First-principles data

Mn diffusion along the Σ13 (431)[-111] symmetric tilt grain boundary in fcc Cu by DFT-PBEsol (remark: the same calculation in r2SCAN missed its lab check) -> total activation energy for diffusion along [-111] 1.62 eV, total activation energy for diffusion along [2-57] 1.62 eV